[DFT-r2SCAN] AlAs (aluminum arsenide) (F-43m), Al-site In in the core of the 90° Al-core Shockley partial, Burgers vector 1/6⟨112⟩, line along ⟨110⟩, glide plane (111), core structure: glide set, with the double-period reconstruction, one defect per 16.1 Å of line: distance from In to its nearest atom (in the bulk, charge 0) = 2.60 Å, Löwdin charge of In (in the bulk, charge 0) = 0.29 e, relaxation volume (in the bulk, charge 0) = 9.7 Å³
[DFT-r2SCAN] TaN (P-6m2), cleavage through a sheet of Si on Ta sites in the (10-10) plane, WC-type structure, 2.95 Si per nm² or 1 per 4 primitive cells of the plane, neutral cell, cut between atomic planes 1.70 Å apart, with N outermost on one side and Ta on the other (remark: r2SCAN probably overstates the clean faces' magnetism): traction (at a rigid opening of 0.25 Å) = 38.7 GPa, traction (at a rigid opening of 0.45 Å) = 44.7 GPa, traction (at a rigid opening of 0.65 Å) = 40.9 GPa, traction (at a rigid opening of 0.9 Å) = 32.7 GPa, traction (at a rigid opening of 1.4 Å) = 11.2 GPa, traction (at a rigid opening of 2.2 Å) = 3.76 GPa
[r2SCAN+rVV10] clean Ge(001)-(2×1) surface, gain peak (mostly the scissor of PH2 bonded to Ge) in the infrared difference spectrum (after less before, reacting groups only, field normal to the surface, 20 cm-1 line width) of the step PH3(g) → PH2* + H* (at the two atoms of one dimer (bare Ge and bare Ge)), 2.6 nm² surface cell (remark: the product may have lower forms): harmonic wavenumber = 1082 cm-1
[binary-encounter-Bethe (BEB) theory on G0W0 levels//ωB97X-D3(BJ)] gaseous PH2(iPr), name: isopropylphosphine (remark: not checked against measurements): electron-impact ionization rate coefficient (Maxwellian electrons, kT = 2 eV) = 3.4e-16 m³/s, electron-impact ionization rate coefficient (Maxwellian electrons, kT = 3 eV) = 2.8e-15 m³/s, electron-impact ionization rate coefficient (Maxwellian electrons, kT = 5 eV) = 1.9e-14 m³/s, electron-impact ionization rate coefficient (Maxwellian electrons, kT = 10 eV) = 9.7e-14 m³/s
[rev-vdW-DF2] decomposition of CH3CHCHC* into CH2CHCHC* and H* over the Mo/Si-terminated (110) facet of MoSi2 in its tetragonal phase (remark: this method missed its lab check): activation barrier from the adsorbed reactant = 1.13 eV
[DFT-HSE06] Aurivillius-phase strontium bismuth tantalate (Cmc2_1), iridium incorporated on the tantalum sublattice (Ir(Ta)) (remark: a further charge may be stable): lowest stable charge = -2 e
[ωB97X-D3(BJ) (ωB97X-V for some structures)] gas-phase ligand-exchange reaction RuCl2(CO)3 + Al(CH3)3 → Ru(CH3)Cl(CO)3 + Al(CH3)2Cl: transition-state entropy at 298 K and 1 bar (relative to the separated reactants, singlet path, step 2 of 2) = -181.6 J/(mol K), zero-point contribution to the transition-state enthalpy (relative to the separated reactants, singlet path, step 2 of 2) = 6.6 kJ/mol
[DFT-r2SCAN] amorphous Ga-Zn oxide (Ga:Zn = 1:5), O atom (of a hydroxyl; neighbours Zn at 2.06 Å (which has 4 O), Zn at 2.14 Å (5 O), Ga at 2.15 Å (5 O); H at 0.970 Å; 0.97 Å from the defect) at interstitial H (charge +1; as a hydroxyl; nearest metals Zn at 2.5 Å, Zn at 2.5 Å, Ga at 2.7 Å, Zn at 2.9 Å and Zn at 3.3 Å) (remark: such values missed their lab check; a learned potential made the glass): quadrupole coupling C_Q of ¹⁷O = -6.55 MHz, field-gradient asymmetry η = 0.35
[PBEsol ΔSCF on r2SCAN+rVV10 geometries] clean W(110), C atom (in C12H30MoN4; bonded to 3 H and C; one of 6 alike) of reacted Mo(NtBu)2(NMe2)2 (split into C10H24MoN3 (on W) and C2H6N (on W)), coverage = 0.67/nm2 (remark: not checked against measurements; other products may be lower): core-level C 1s binding-energy shift (relative to C bonded to 3 H and C in gaseous Mo(NtBu)2(NMe2)2, after adding the adsorbate-free surface's work function) = -0.66 eV
[DFT-r2SCAN] InGaZnO4 (IGZO) (P2/m), oxygen–hafnium defect pair (O(i)–Hf(In)), with an ordered cation distribution, In sublattice site surrounded by 6 O at 2.19 Å on average, net spin moment 1 μB when the charge is +2 and 0 μB when it is +1 (remark: one charge would lose its carrier to a band; such values missed their lab check): effective phonon energy (charge +2, along the +2/+1 configuration coordinate) = 22 meV, relaxation energy (charge +1, from the geometry of charge +2) = 1.18 eV, Huang Rhys factor (charge +1, from the geometry of charge +2) = 34, effective phonon energy (charge +1, along the +2/+1 configuration coordinate) = 31 meV, emission width at 0 K (electron capture at charge +2) = 0.54 eV
[HISS] cassiterite (tin dioxide), silver incorporated on the tin sublattice (Ag(Sn)), spin-polarized, total moment 0 μB at charge state +1 and 1 μB at charge state 0 (remark: a lower electronic state was found; such values missed their lab check): vertical emission energy if radiative (electron capture at charge +1) = 1.84 eV, vertical photoionization energy (electron release from charge 0) = 3.80 eV, vertical emission energy if radiative (hole capture at charge 0) = 0.25 eV, vertical photoionization energy (hole release from charge +1) = 2.21 eV
[rev-vdW-DF2] Mo(110), with half a layer of O in threefold hollows (2×1), band of the rock of CH3 bonded to Si (the highest in wavenumber of 3 such; 3 modes per cell) at the reacting site after the step SiMe3(NMe2) → SiMe3* + NMe2*, 1.1 nm² cell (remark: not checked against measurements; the product may have lower forms): infrared intensity (per cell, field normal to the surface) = 52 km/mol
[LAK on r2SCAN geometries] AlSb (F-43m) with Be on 6.25% of the Al sites (1.1×10²¹ cm⁻³), periodic array of neutral dopants, at the undoped r2SCAN+rVV10 lattice, no spin-orbit coupling (remark: not checked against measurements): calculated band gap of the undoped host = 1.645 eV
[DFT-HSE06] interstitial Cl near the interface of amorphous HfO2 on amorphous In3GaZn2O8, 0.3 Å into the amorphous In3GaZn2O8 from interface 2, bonded to 1 O + 1 Zn at charge +1, bonded to 2 Hf + 1 Zn at charge -1, Fermi level at the VBM of amorphous In3GaZn2O8, against Cl2 molecules (remark: one site in one model; includes a wider rearrangement of the stack; the defect moves or rebonds away from this site; not converged with the cell's size; not checked against measurements): formation energy (charge -1) = 3.83 eV
[DFT-r2SCAN] NbC (Fm-3m), dissolved Mg, rich limits set by the pure elements or spontaneous vacancies, ignoring other compounds (remark: this method missed its lab check; this route is in doubt): equilibrium activation energy of diffusion by Nb vacancies, from its most stable site (Nb-rich) = 8.15 eV, equilibrium activation energy of diffusion by Nb vacancies, from its most stable site (C-rich) = 8.08 eV
[PBEsol on r2SCAN+rVV10 geometries] shorted capacitor of tetragonal (P42/nmc) Hf0.5Zr0.5O2 (100) between O-ended IrO2(100) electrodes, 8 cation planes thick, ordered alloy, clamped to the polar phase's lattice, pseudocubic indices, fourfold axis in the plane along the polar phase's long axis, rutile IrO2 strained to fit the film, abrupt single-domain model (remark: not checked against measurements; an electrode reconstructed; the reference film became distorted at an interface): energy relative to the same capacitor with a polar film = -16 meV per formula unit, part of the energy relative to the polar capacitor that comes from the two interfaces and the field = -0.73 J/m²
[PBEsol on rescaled r2SCAN geometries] Al (aluminum) (Fm-3m), substrate-free layer, 0.46 nm thick, parallel to the (111) plane, 2-atomic-layer-thick film: density of states at the Fermi level = 0.600 states/(eV atom)
[DD-PBE0 on HSE06 geometries] α-quartz silica (P3_221), copper–magnesium defect pair (Cu(i)–Mg(Si)), charge state +2, total spin 3/2, approximate point group C1: net spin on all the Cu atoms = 0.84 electrons, net spin on all the Mg atoms = 0.00 electrons, net spin on all the O atoms = 2.18 electrons, net spin on all the Si atoms = -0.02 electrons
[DFT-HSE06] alpha-Al2O3 (R-3c), Mg on Al's site next to interstitial H, net spin 2 μB at charge +2 and 1 μB at charge +1 (remark: it has rearranged away from the named sites; one charge is never the lowest (negative U); such values missed their lab check): effective phonon energy (charge +2, along the +2/+1 configuration coordinate) = 56 meV, relaxation energy (charge +1, from the geometry of charge +2) = 1.26 eV, Huang Rhys factor (charge +1, from the geometry of charge +2) = 18, effective phonon energy (charge +1, along the +2/+1 configuration coordinate) = 61 meV, emission width at 0 K (electron capture at charge +2) = 0.60 eV
[DFT-HSE06] Cu2O (Pn-3m), Cl on O's site next to N on O's site, in its lowest form at each charge (remark: not checked against measurements): lowest principal value of the elastic dipole (positive if it expands the crystal) (charge 0) = 9.7 eV, middle principal value of the elastic dipole (positive if it expands the crystal) (charge 0) = 11.0 eV, highest principal value of the elastic dipole (positive if it expands the crystal) (charge 0) = 12.1 eV
[LC-ωPBE-D3(BJ)/SMD//B3LYP-D4] aqueous Ge–Ge hydrolysis of the germanium model cluster Ge(GeH3)(OH)2–GeH3, 1 additional explicit water molecule(s), neat water, direct mechanism without adduct (remark: this method missed its lab check; the change with temperature is unreliable; ωB97M-V's barriers for Ge and SiGe are far above those from measured etch rates): log10 of the Eyring rate per bond in s⁻¹ (80 °C, in pure water) = -13.4, log10 of the Eyring rate per bond in s⁻¹ (160 °C, in pure water) = -9.8
[binary-encounter-Bethe (BEB) theory on G0W0 levels//ωB97X-D3(BJ)] gaseous BOCl2, name: dichlorooxoboron (remark: not checked against measurements): total electron-impact ionization cross section at 15 eV = 0.705 Å², total electron-impact ionization cross section at 20 eV = 2.77 Å², total electron-impact ionization cross section at 30 eV = 5.84 Å², total electron-impact ionization cross section at 50 eV = 8.55 Å², total electron-impact ionization cross section at 70 eV = 9.21 Å², total electron-impact ionization cross section at 100 eV = 9.05 Å²
[r2SCAN+rVV10] fluorinated bixbyite Y2O3(111), with 3.1 F per nm², reaction Y* + 3 F* + CH3OH(g) → Y vacancy + YF2(OCH3)(g) + HF(g) at a top Y atom (originally bonded to 3 O and 3 F), 1.94 nm² cell (remark: this method missed its lab check on which materials etch): overall reaction energy per atom removed = 9.30 eV
[r2SCAN on HSE06 geometries] bixbyite indium oxide, vacancy–nitrogen defect pair (Vac(In)–N(O)), charge 0, spin 1, on the In site with 6 O at a mean 2.19 Å, about C1 symmetry, nucleus: In with 6 O at 2.12 to 2.22 Å, 4.91 Å from the atom with the most spin: quadrupole coupling eQVzz/h of ¹¹⁵In = -103 MHz, net spin on the atom (in its Voronoi cell) = 0.002 electrons
[RPBE//r2SCAN+rVV10] (01-12) GaF3 at the fivefold site, reaction GaH2* + F* → Ga vacancy + GaH2F(g) at a top Ga atom (originally bonded to 5 F), 2.01 nm² supercell (remark: not checked against measurements; a state may be metastable): desorption energy of the etch product = 1.19 eV
[r2SCAN+rVV10 on r2SCAN geometries] Si0.5Ge0.5(100)-(2×1):H surface (initially one H per dimer atom) with HF added at a coverage of 2.4 nm⁻², recoil ejection of F from the surface, F knocked outward at 0° to the surface normal, no atom higher, 1 F-Si bond to the substrate, 1.22 nm² supercell at 0 K (remark: not checked against measurements): frozen-atom removal energy (to take neutral F far away with every atom frozen) = 6.74 eV
[RPBE//r2SCAN+rVV10] (100) ScF3 at the fivefold site, ligand transfer F* + BCl3 → Cl* + BFCl2, which hands Cl to a top Sc atom (originally bonded to 5 F; already with 2 Cl in place of as many F), 1.62 nm² supercell (remark: not checked against measurements): adsorption energy before reaction (negative if bound) = -0.14 eV
[DFT-r2SCAN] substitutional Cu on the Al sublattice at the Σ7 (321)/[-111] STGB in CsCl-type NiAl, 1 solute atom per 0.92 nm² (remark: not checked against measurements): Rice-Wang change in the work of separation per solute atom (negative if embrittling) (solute at its most stable site on either fracture surface) = 0.40 eV, change in the work of separation per area (solute at its most stable site on either fracture surface) = 0.07 J/m², free-surface segregation energy from a substitutional site in bulk NiAl (negative if bound) (solute at its most stable site on either fracture surface) = 0.03 eV
[DFT-HSE06] zinc-blende InP (F-43m), Cl on P's site, neutral, Cl relaxed off the site, like an interstitial beside a vacancy (remark: rough, as an atom is too loosely held to be harmonic): stretching force constant between Cl and In (the 2 nearest In among the neighbors of Cl and of its starting site) = 2.7 eV/Å², stretching force constant between Cl and In (the 3rd to 4th nearest In among the neighbors of Cl and of its starting site) = 0.7 eV/Å²
[HSE06 ΔSCF on r2SCAN+rVV10 geometries] bare (101) surface of anatase TiO2, C atom (bonded to 3 H and C; one of 2 alike) of intact adsorbed iPrOH, coverage = 0.86/nm2 (remark: not checked against measurements): core-level C 1s binding-energy shift (relative to C bonded to 3 H and C in gaseous iPrOH, a mean over 2 such atoms) = -0.30 eV
[LAK on r2SCAN geometries] amorphous 3:2:1 indium-gallium-zinc oxide, O atom (bonded to 1 In and 2 Ga; 3.11 Å from the defect) at an O vacancy (charge 0; the missing O was bonded to 1 In and 2 Ga; nearest metals Ga at 1.5 Å, Ga at 1.7 Å, In at 2.7 Å, Ga at 3.3 Å and Zn at 3.6 Å) (remark: such values missed their lab check; a learned potential made the glass; the sign means little, as η is near 1): quadrupole coupling C_Q of ¹⁷O = 4.12 MHz
[DLPNO-CCSD(T)/CBS//B3LYP-D4 plus ωB97M-V/SMD solvation] wet-etch step in which aqueous HF2⁻ breaks the Si-N bond of the SiCN cluster model SiF3-NHCH3, extra explicit waters: 3, etchant: 1 M, mechanism: associative (remark: this method missed its lab check; the change with temperature is unreliable; ωB97M-V's Si-N barriers are far below those from measured etch rates): log10 of the Eyring rate per bond in s⁻¹ (80 °C, 1 mol/L of etchant) = 4.1